Simulation summary

Within r²SCAN+rVV10, a surface Mo atom (bonded to 10 Mo, and to O, W and Cl of the adsorbate; level with the adsorbate-free surface's top heavy atom; one of 2 alike) beside intact adsorbed WOCl4 on uncovered (110) face of molybdenum (coverage 0.89 per nm²) (remark: partly dissociated, with a bond stretched by over 18%; at best metastable, as a reacted form is lower) is found to have a shortest Mo–Mo bond of 2.59 Å, a maximum bond distance r_max(Mo–Mo) of 3.39 Å, a substrate–adsorbate bond distance d(Mo–O) of 2.14 Å, a substrate–adsorbate bond distance d(Mo–W) of 2.52 Å and a substrate–adsorbate bond distance d(Mo–Cl) of 2.66 Å. Within HSE06, the (Hf_Al + Ca_Al) complex in wurtzite AlN (charge -1, spin 1/2, about C1 symmetry, nucleus: Al with 4 N at 1.84 to 1.93 Å, 3.07 Å from the atom with the most spin) (remark: the isotropic part lacks core polarization) is found to have an isotropic component of the aluminum-27 hyperfine interaction of -4.58 MHz and a ²⁷Al dipolar hyperfine coupling b (A_∥ = a_iso + 2b) of 6.45 MHz. Within HSE06 on r²SCAN geometries, interstitial H at the perfect 60° dislocation in Si (No. 227) (Burgers vector 1/2⟨110⟩, line along ⟨110⟩, glide plane (111), core structure: glide set, with a 5/7 ring and its core atoms paired along the line, one defect per 15.4 Å of line) (remark: the same calculation in r2SCAN missed its lab check) is found to have a defect–dislocation binding energy at midgap E_F, q = 0 at the core and q = +1 in the bulk, positive for attraction of 0.73 eV and a segregation energy to the dislocation for charge state +1, sign chosen so that positive means attraction of 0.61 eV. the vapor-phase oxidative addition (OA) step PtCl2(CO) + GeH4 → PtH(GeH3)Cl2(CO) was studied in ωB97M-V//ωB97X-D3(BJ) (remark: this method missed its lab check on transition metals' reaction enthalpies; a species has a lower, rearranged form; the bond is only partly broken in the product), where its reaction enthalpy ΔH_r (298 K) equals -121.6 kJ/mol, its ΔG of reaction at 100 °C and 1 bar equals -68.6 kJ/mol, its ΔG of reaction at 200 °C and 1 bar equals -54.2 kJ/mol, its ΔG of reaction at 300 °C and 1 bar equals -39.9 kJ/mol and its ΔG of reaction at 400 °C and 1 bar equals -25.7 kJ/mol. The (Ti_Si + Cl_C) complex in 4H-SiC (4H polytype, charge +2, spin 1/2, on the quasi-cubic site of C and the quasi-cubic site of Si, about Cs symmetry, nucleus: Ti with 4 C at 1.96 to 2.34 Å, 1 Cl at 2.42 Å and 1 Si at 2.62 Å, part of the defect and with the most spin) was studied in HSE06 (remark: transition-metal guests' couplings missed their lab check; the orbital term is left out, and may be large), where its axial component of the ⁴⁷Ti hyperfine tensor, (A∥ − a_iso)/2 equals 12.2 MHz. Y migration by the vacancy mechanism in TiSi2 (Cmcm) (on Ti's site, paired with a vacancy of Ti, axes a < c < b) was studied in r²SCAN (remark: not checked against measurements), where its vacancy–solute binding energy, positive for attraction equals 0.10 eV. F diffusion along the Σ7 (21-30)[0001] symmetric tilt grain boundary in hcp Ru was studied in RPBE (remark: the same calculation in r2SCAN missed its lab check), where its migration barrier of the F_Ru–V_Ru complex in the [0001] direction equals 1.96 eV, its migration barrier of the F_Ru–V_Ru complex in the [4-510] direction equals 2.95 eV, its interstitial F E_m ∥ [0001] equals 0.63 eV and its interstitial F E_m ∥ [4-510] equals 2.69 eV. The (Si_Hf + F_O) complex in hafnon (HfSiO4) (in its lowest form at each charge) was studied in r²SCAN (remark: the supercell may bias an open shell's anisotropy; not checked against measurements), where its minimum principal component of the elastic dipole tensor for q = 0 (positive = expansive) equals -2.1 eV, its second-largest principal component of the elastic dipole tensor for charge state 0 (positive if the defect expands the lattice) equals 5.9 eV and its highest principal component of the elastic dipole tensor, P_max (charge state 0, positive for expansion of the host) equals 6.7 eV. the reaction Rh(acac)(CO)2* + O* → Rh(CO)2* + CH3C(O)2CHC(CH3)O* on Rh(100) (acac: acetylacetonate) was studied in RPBE//rev-vdW-DF2 (remark: only an estimate, as no saddle converged), where its E_a relative to separately adsorbed reactants equals 2.52 eV. polar orthorhombic (Pca21) ZrO2 with Ga on 6.25% of the cation sites and compensating vacancies on 1.56% of the O sites ((111) film at +1% biaxial strain, one quasi-random Zr30Ga2O63 cell, uniform polarization reversal with the polar and spacer layers swapping roles) was studied in r²SCAN+rVV10 (remark: this method missed its lab check; real films switch at far lower fields), where its forward-switching intrinsic E_c, from the steepest gradient of the energy–polarization path equals 4.6 MV/cm and its intrinsic switching field from the maximum slope of the energy path, backward equals 2.4 MV/cm. The (Re_W + N_Se) complex in 2H-WSe2 (2H polytype, at the measured lattice, charge 0, atom: Re with 1 N at 2.03 Å and 5 Se at 2.51 to 2.53 Å, part of the defect) was studied in PBEsol ΔSCF on r²SCAN geometries (remark: such values missed their lab check, which had only other elements; the frozen core may make Re's shifts too large), where its Re 4f XPS chemical shift vs. Re on the W site (q = +1) equals -0.23 eV. An In atom (bonded to 6 O at 2.11 to 2.25 Å) in amorphous ternary oxide containing indium and gallium in a mole ratio of 2 to 1 (defect-free, quenched sample 5) was studied in LAK on r²SCAN geometries (remark: such values missed their lab check, which had only other elements; a learned potential made the glass), where its C_Q(¹¹⁵In) equals 186 MHz. Ir_Ta in Ta4N3 (No. 139) (vacancy-ordered rock-salt structure, the lowest of the inequivalent sites) was studied in r²SCAN, where its QTAIM atomic charge q(Ir) equals -0.83 e, its μ(Ir) equals 0 Bohr magnetons, its defect relaxation volume equals 3.9 Å^3, its closest Ir-N contact equals 2.52 Å and its closest Ir-Ta contact equals 2.56 Å. Within RPBE on r²SCAN geometries, Ti diffusion by exchange with a vacancy in AlOs (No. 221) (starting from Ti on Os's site and a vacancy of Os, whose lowest pair has Ti moved to Al's site) (remark: the same calculation in r2SCAN missed its lab check; an upper bound) is found to have a diffusion activation energy at constant vacancy concentration of 2.55 eV. a bilayer of SnSSe (S-Sn-Se from the bottom) on SnSSe (Se-Sn-S from the bottom) sliding from AcB CaB to AcB AbC stacking (sites lettered from the bottom, anions in capitals) was studied in LDA (remark: not checked against measurements; the LDA lacks long-range dispersion), where its interlayer E_bind equals 11.70 meV/Å^2. the reaction SiH3Cl* → SiH2Cl* + H* on Si-terminated PtSi(011) (axes b < a < c) precovered with 3.8 CH3 per nm² (1.58 nm² cell) was studied in RPBE//rev-vdW-DF2 (remark: it binds differently on the clean surface), where its transition-state destabilization relative to the clean surface, both energies referenced to the gas (positive = less stable) equals -0.16 eV. the gas-phase ligand exchange NbH3Cp2 + AlH3 → NbH4Cp + AlH2Cp was studied in transition-state theory with Eckart tunneling on PW6B95-D3(BJ)//ωB97X-D3(BJ) (remark: not checked against measurements; in ωB97M-V at 300 °C it's limited by the products' separation, so only an upper bound), where its decadic logarithm of the reaction rate constant in cm³ per molecule per second at 100 °C in the high-pressure limit equals -36.8, its decadic logarithm of the reaction rate constant in cm³ per molecule per second at 200 °C in the high-pressure limit equals -30.2, its decadic logarithm of the reaction rate constant in cm³ per molecule per second at 300 °C in the high-pressure limit equals -25.9 and its decadic logarithm of the reaction rate constant in cm³ per molecule per second at 400 °C in the high-pressure limit equals -22.8. Within r²SCAN, BAs (No. 216) (under a constant hydrostatic pressure of 8 GPa, in tension along [100], other stresses relaxed, stress and strain counted from the hydrostatic state) is found to have a separation of the boron–arsenic neighbours most extended by the load at 27.5% applied tensile strain of 2.210 Å, a separation of the boron–arsenic neighbours most extended by the load at 30% applied tensile strain of 2.228 Å, a separation of the boron–arsenic neighbours most extended by the load at 32.5% applied tensile strain of 2.243 Å, a separation of the boron–arsenic neighbours most extended by the load at 35% applied tensile strain of 2.258 Å and a separation of the boron–arsenic neighbours most extended by the load at 37.5% applied tensile strain of 2.267 Å. Within ωB97M-V/SMD//B3LYP-D4, the second transition state in the aqueous cleavage of the Ti-O bond of Ti(OH)3-OTi(OH)3 (a cluster model of TiO2) by H3PO4 (2 further explicit waters, etchant at 1 mol/L, a path on which the metal first binds the new group; at this point: Ti-O breaks) is found to have a Ti-O Wiberg bond order (bond to the leaving group) of 0.07, an intrinsic atomic orbital (IAO) charge on the Ti center of 1.54 e and an IAO-derived partial atomic charge on the O being displaced of -0.70 e. Ag_i in alpha-Al2O3 (No. 167) (in its lowest form at each charge) was studied in HSE06 (remark: the same atoms are lower as another defect; the supercell may bias an open shell's anisotropy; not checked against measurements), where its (+2/+1) charge transition level above the VBM at -1.5% hydrostatic volume change equals 1.884 eV, its (+2/+1) charge transition level above the VBM at +1.5% hydrostatic volume change equals 1.912 eV, its (+2/+1) charge transition level above the VBM at -2% biaxial strain in the (001) plane equals 1.863 eV, its (+2/+1) charge transition level above the VBM at +2% biaxial strain in the (001) plane equals 1.699 eV, its defect level E(+2/+1) − E_v in the most stable orientation, uniaxially stressed along [100] to -1% strain equals 1.907 eV and its defect level E(+2/+1) − E_v in the most stable orientation, uniaxially stressed along [100] to +1% strain equals 1.876 eV. An O atom (bonded to 1 H at 1.00 Å and 2 Ge at 1.81 to 2.06 Å; bonded to the added H; 1.9 Å into the amorphous GeO2 from the interface) at interstitial H (charge -1; 1.0 Å into the amorphous GeO2 from the interface) in a stack of GeO2/Ge(001) interface was studied in r²SCAN ΔSCF on HSE06 geometries (remark: atoms' shifts narrowly missed their lab check; one small model of the interface; includes a wider rearrangement of the stack; atoms move off their sites; the H stays a proton, with its electrons on the stack's own atoms), where its O 1s XPS peak shift toward higher binding energy from the average position inside the amorphous GeO2 before the defect is introduced equals -0.12 eV. Within HISS, Ni_Mg in MgO (No. 225) (net spin 0 μB at charge +2 and 1 μB at charge +1) is found to have a mass-weighted displacement ΔQ between charge states +2 and +1 of 1.60 amu^½ Å and a maximum ionic displacement between the +2 and +1 charge states of 0.23 Å. the gas-phase insertion pathway from SiH2Cl2 + SiHCl to SiH2ClSiHCl2 was studied in transition-state theory with Eckart tunneling on r²SCAN-D4//ωB97X-D3(BJ) (remark: the same calculation in ωB97M-V missed its lab check on rates; overstated, as the saddle lies below the reactants; may be far slower at low pressure), where its decadic logarithm of the reaction rate constant in cm³ per molecule per second at 100 °C in the high-pressure limit equals -11.3, its decadic logarithm of the reaction rate constant in cm³ per molecule per second at 200 °C in the high-pressure limit equals -11.9, its decadic logarithm of the reaction rate constant in cm³ per molecule per second at 300 °C in the high-pressure limit equals -12.3 and its decadic logarithm of the reaction rate constant in cm³ per molecule per second at 400 °C in the high-pressure limit equals -12.6. Within PBEsol, a single Pd adatom on Cu(100) (remark: the same calculation in r2SCAN+rVV10 missed its lab check on metal adatoms) is found to have an adatom adsorption energy E_ads (gas-phase atom as zero, negative if bound) of -3.917 eV. Within rev-vdW-DF2, hydrogen atom adsorbed on Al/Sc-terminated Al3Sc (111) at a N(CH3)2 precoverage of 4.3 per nm² (1.16 nm² cell) is found to have a net Bader charge of the adsorbate of -0.85 e, a ΔΦ_ads of -0.02 eV and a highest adsorbate normal-mode frequency (harmonic approximation) of 1078 cm⁻¹. Within optB86b-vdW on r²SCAN geometries, Ge_C in MoC (No. 187) (rich limits set by the pure elements or spontaneous vacancies, ignoring other compounds) (remark: not checked against measurements) is found to have a heat of solution of bulk germanium at the Mo-rich limit of 3.36 eV and a heat of solution of bulk germanium at the C-rich limit of 3.81 eV. Within HSE06-D3(BJ)//r²SCAN+rVV10, the etch step (*Ge)2(*SiH)GeH + I(g) → (*Ge)2(*SiH)Ge• + HI(g) (I• taking H) on Si0.5Ge0.5(100)-(2×1), with one H on each dimer atom (1.22 nm² cell) (remark: not checked against measurements; one random arrangement of the alloy; without the halogen atom's spin-orbit coupling) is found to have an adsorption energy before reaction (negative if bound) of -0.68 eV. An O atom (bonded to 3 In; 3.53 Å from the defect) at interstitial H (charge -1; as H on metal; nearest metals In at 1.9 Å, In at 2.0 Å, In at 2.8 Å, In at 3.0 Å and In at 3.3 Å) in am-In2O3 was studied in r²SCAN (remark: such values missed their lab check; a learned potential made the glass; usually not the lowest form at this charge), where its ¹⁷O quadrupole coupling constant (C_Q) equals 5.02 MHz and its asymmetry η_Q of the quadrupole coupling tensor equals 0.55. a Ga dangling bond (backed by three N) near the interface of SiO2 on the polar faces of GaN (0.7 Å into the GaN from interface 1, the Ga face, (0001), of GaN against SiO2, total charge 0, reaction: among the atoms of Ga-H + HF, a step that breaks Ga-H and F-H and forms Ga-F, Ga-H and H-H) was studied in r²SCAN (remark: one path at one site in one model; a more direct path may be much lower; an end point may not be fully relaxed; the path dips below its start; the path dips below its end; r2SCAN's zero-point terms may not suit the hybrids; only H's modes are counted, with one too many at the saddle; not checked against measurements), where its zero-point energy correction to the forward activation energy, with hydrogen equals -0.023 eV, its ZPE correction to E_a,fwd with D in place of H equals -0.017 eV, its zero-point correction to the reverse barrier with hydrogen equals 0.010 eV, its zero-point correction to the reverse barrier with deuterium equals 0.007 eV, its ZPE(final state) − ZPE(initial state), H isotope equals -0.033 eV and its ΔE_ZPE (reaction, D) equals -0.023 eV. Within DD-PBE0 on HSE06 geometries, the (Si_N + Si_N) complex in beta-Si3N4 (charge +1, spin 1/2, on the N site with 3 Si at a mean 1.73 Å and the N site with 3 Si at a mean 1.73 Å, about C3 symmetry, nucleus: Si with 4 Si at 2.20 to 2.43 Å, part of the defect, 2.43 Å from the atom with the most spin) (remark: this charge is never the stable one; the isotropic part lacks core polarization) is found to have a ²⁹Si Fermi contact term of -55.5 MHz and an anisotropic part b of the silicon-29 hyperfine interaction (where A∥ = a + 2b) of -42.9 MHz. the gas-phase dissociative ionization e⁻ + TiH(NHMe)3 → TiH(NHMe)2⁺ + NHMe + 2 e⁻ was studied in CCSD(T)//ωB97X-D3(BJ) (remark: not checked against measurements), where its thermochemical threshold E_th(0 K) equals 10.35 eV. A Ga atom (bonded to 4 O; 2.62 Å from the defect) at interstitial H (charge +1; as a hydroxyl; nearest metals Ga at 2.3 Å, Zn at 2.4 Å, Ga at 2.4 Å, Ga at 2.6 Å and Zn at 2.7 Å) in amorphous Ga-Zn oxide (Ga:Zn = 1:2) was studied in LAK on r²SCAN geometries (remark: such values missed their lab check; a learned potential made the glass), where its ⁷¹Ga C_Q equals 18.1 MHz.